Simulation summary

Formula, Space group, Case, Method, Remark, Result
α-cristobalite SiO2(101) with 4.9 single silanols per nm², -, "band of the Mo-N stretch of N bonded to two C and Mo (one mode per cell) at the reacting site after the step O-H* + Mo(NtBu)2(NMe2)2 → O-Mo(NtBu)2(NMe2)* + HNMe2, 1.6 nm² cell", r2SCAN+rVV10, the product may have lower forms, average length of the stretching bonds 1.937 angstrom; bond-projected interatomic force constant in Cartesian coordinates 20.5 eV/Å²; contrib. of named motion to band 22 %
interstitial B at the coincidence interface of Si-terminated NiSi2(111) with O-terminated α-quartz SiO2(0001), -, "one solute atom per 0.88 nm², matched at 7:4 surface cells, rotated by 19.1°, SiO2 strained by 2.4% and 2.4%", PBEsol, "not checked against measurements; an idealized interface, with no sites tried inside the SiO2; the partner has distorted; may depend strongly on the coverage", "E_seg,min (bulk interstitial reference in NiSi₂, negative = bound) -2.99 eV"
a Ga vacancy near the interface of Al2O3 on Ga-terminated GaAs(001), -, "0.1 Å into the GaAs from interface 1, the upper cation-terminated (001) face of GaAs against Al2O3, at a site bonded to 2 As + 3 O", r²SCAN, one site in one model; one charge is only metastable; includes a wider rearrangement of the stack; not converged with the cell's size; the same calculation in HSE06 missed its lab check, energy of the 0/-1 transition level relative to the valence-band edge of GaAs -0.25 eV
"Mg transport along the coincidence interface of Rh(111) with SiO₂(0001) (α-quartz, O-terminated)", -, "periodic interface cell with 13:4 surface cells, 13.9° between the lattices, SiO₂ strain -1.5% × -1.5%", r²SCAN, this method missed its lab check; an idealized interface; a lower state lies just beyond the searched zone, energy of substitutional Mg relative to the lowest-energy Mg configuration there 0.00 eV
amorphous In-Ga-Zn-O (In:Ga:Zn = 3:1:1), -, "O atom (bonded to 2 In, 1 Ga and 1 Zn; 3.54 Å from the defect) at an O vacancy (charge +2; the missing O was bonded to 2 In and 2 Zn; nearest metals Zn at 2.1 Å, In at 2.2 Å, In at 2.4 Å, Zn at 3.1 Å and In at 3.8 Å)", r²SCAN, "not checked against measurements; a learned potential made the glass; without the cell's charged background, about 0.2 eV higher per unit of positive charge; with the core hole its sign may differ", initial-state ΔBE(O 1s) vs. the O mean in the defect-free film 0.41 eV; defect-induced initial-state shift in the O 1s binding energy of the same atom -0.07 eV
α-SnO, -, Cl_O defect, DD-RSH-CAM + a hydrogenic model with r2SCAN's band mass, an unsure finite-size correction; the host's gap may be too wide; this method missed its lab check, ε(+/0) − E_v 0.55 eV
bare monoclinic HfO2(001), -, "surface Hf atom (bonded to 6 O, and to Cl of the adsorbate; 1.1 Å below the adsorbate-free surface's top heavy atom; one of 2 alike) beside intact adsorbed Si2Cl6, coverage 0.95 per nm²", r2SCAN on r2SCAN+rVV10 geometries, "the surface is metastable, as it has a lower form; at best metastable, as a reacted form is lower", Bader charge on Hf in the ground state 2.61 e; q_Bader(Hf) with the core hole (hole charge included) 2.74 e; range of initial-state Hf 4f7/2 core-level shifts among like atoms (max − min) 0.16 eV
HfSi₂, #63, "C49 structure, axes c < a < b, in shear on (100) along [001], other stresses relaxed", r²SCAN, past the first instability in r2SCAN, stiffness of the softest long-wavelength acoustic mode at a shear strain of 14% -1538.2 GPa; stiffness of the softest long-wavelength acoustic mode at a shear strain of 21% 7.3 GPa
(111) surface of iridium with 25% of its fcc hollows occupied by oxygen in a 2×2 superstructure, -, "surface Ir atom (bonded to 9 Ir, and to O of the adsorbate; 1.2 Å below the adsorbate-free surface's top heavy atom) beside reacted MoOCl4 (split into Cl3MoO (on Ir and O) and Cl (on Ir)), adsorption density 0.98 nm⁻²", r2SCAN+rVV10, other products may be lower, minimum Ir–Ir bond length 2.68 angstrom; max. Ir-Ir bond distance 2.76 angstrom; d(Ir–O_ads) 2.06 angstrom
"initially bare bixbyite Y2O3(111), after replacing 1.5 O per nm² by 2 Br each", -, 1.94 nm² cell, rev-vdW-DF2//r2SCAN+rVV10, -, "change in vacuum level on surface modification, aligned to the potential in the slab interior 0.94 eV"
HfZrO₄, #7, "(Al_Zr + La_Hf) complex, polar orthorhombic phase, Hf and Zr in alternate (001) planes, charge -1, spin 1/2, about C1 symmetry, nucleus: Zr with 7 O at 2.02 to 2.36 Å, 3.66 Å from the atom with the most spin", r2SCAN on HSE06 geometries, this charge is never the stable one; the isotropic part lacks core polarization; in a test radical the isotropic part was over 25% off the all-electron value, Zr-91 spin-dipolar hyperfine constant A_dip (A∥ = A_iso + 2A_dip) -1.48 MHz
O vacancy decorated with 2 H atoms in the interfacial region of Al₂O₃ on cation-terminated In₀.₅Ga₀.₅As(001), -, "0.1 Å beneath interface 1 in In₀.₅Ga₀.₅As, upper cation-terminated (001) In₀.₅Ga₀.₅As–Al₂O₃ interface", HSE06, one site in one model; not checked against measurements, binding energy (positive if bound) relative to 2 separate atoms of interstitial H 4.4 Å into the amorphous Al2O3 (Fermi level at the VBM of In0.5Ga0.5As) -2.39 eV; binding energy (positive if bound) relative to 2 separate atoms of interstitial H 4.4 Å into the amorphous Al2O3 (Fermi level at mid-gap of In0.5Ga0.5As) -2.39 eV; binding energy (positive if bound) relative to 2 separate atoms of interstitial H 4.4 Å into the amorphous Al2O3 (Fermi level at the CBM of In0.5Ga0.5As) -2.28 eV